| Crystal | Case | Theory | Remark | Result |
|---|---|---|---|---|
| amorphous 4:2:3 indium-gallium-zinc oxide | O atom (bonded to 3 In and 1 Zn; 3.06 Å from the defect) at an O vacancy (charge 0; the missing O was bonded to 2 In and 2 Zn; nearest metals Zn at 1.8 Å, In at 1.9 Å, Zn at 2.1 Å, In at 2.4 Å and Ga at 3.4 Å) | LAK on r2SCAN geometries | such values missed their lab check; a learned potential made the glass | quadrupole coupling C_Q of ¹⁷O 4.36 MHz |
| a-GaZnO (Ga:Zn = 1:5) | O atom (neighbours Ga at 1.84 Å (which has 4 O), Zn at 1.98 Å (4 O), Zn at 2.06 Å (4 O), Zn at 2.09 Å (4 O); 3.83 Å from the defect) at interstitial H (charge -1; as H on metal; nearest metals Zn at 1.6 Å, Zn at 1.7 Å, Ga at 3.3 Å, Zn at 3.4 Å and Zn at 3.5 Å) | LAK on r2SCAN geometries | such values missed their lab check; a learned potential made the glass; usually not the lowest form at this charge; includes a lasting rearrangement of the glass | quadrupole coupling C_Q of ¹⁷O -2.68 MHz; field-gradient asymmetry η 0.52 |
| a-InZnO (In:Zn = 1:2) | O atom (bonded to 1 In and 3 Zn; 2.92 Å from the defect) at interstitial H (charge -1; as a hydroxyl; nearest metals Zn at 2.2 Å, In at 2.5 Å, Zn at 2.5 Å, Zn at 2.6 Å and Zn at 2.7 Å) | HSE06 on r2SCAN geometries | such values missed their lab check; a learned potential made the glass; it may ionize in a larger cell; metals trap two of the electrons, and in HSE06 such forms are almost never as stable as charge +1; includes a lasting rearrangement of the glass | quadrupole coupling C_Q of ¹⁷O -1.56 MHz |
| amorphous 2:3:1 indium-gallium-zinc oxide | O atom (bonded to 3 In and 1 Zn; 2.87 Å from the defect) at interstitial H (charge -1; as a hydroxyl; nearest metals In at 2.6 Å, In at 2.7 Å, In at 2.7 Å, In at 2.8 Å and In at 2.9 Å) | HSE06 on r2SCAN geometries | such values missed their lab check; a learned potential made the glass; it may ionize in a larger cell; metals trap two of the electrons, and in HSE06 such forms are almost never as stable as charge +1; includes a lasting rearrangement of the glass | quadrupole coupling C_Q of ¹⁷O -1.41 MHz |
| amorphous Ga-Zn oxide (Ga:Zn = 1:1) | O atom (bonded to 2 Ga and 1 Zn at 1.81 to 1.95 Å) (the lower in coupling of 2 such), defect-free, quenched sample 7 | r2SCAN with semicore states | such values missed their lab check; a learned potential made the glass | quadrupole coupling C_Q of ¹⁷O 4.28 MHz |
| amorphous In-Ga oxide (In:Ga = 1:5) | O atom (bonded to 3 Ga; 3.56 Å from the defect) at an O vacancy holding two H (charge 0; as two H on metals; the missing O was bonded to 1 In and 2 Ga; nearest metals Ga at 2.0 Å, In at 2.0 Å, Ga at 2.4 Å, Ga at 3.0 Å and Ga at 3.2 Å) | HSE06 on r2SCAN geometries | such values missed their lab check; a learned potential made the glass | quadrupole coupling C_Q of ¹⁷O 5.03 MHz |
| amorphous Ga-Zn oxide (Ga:Zn = 1:2) | O atom (bonded to 4 Zn at 1.93 to 2.04 Å), defect-free, quenched sample 5 | r2SCAN with semicore states | such values missed their lab check; a learned potential made the glass | quadrupole coupling C_Q of ¹⁷O 3.41 MHz |
| amorphous 1:4:1 indium-gallium-zinc oxide | O atom (bonded to 1 In and 2 Ga at 1.82 to 2.22 Å), defect-free, quenched sample 7 | LAK on r2SCAN geometries | such values missed their lab check; a learned potential made the glass; the sign means little, as η is near 1 | quadrupole coupling C_Q of ¹⁷O 4.16 MHz |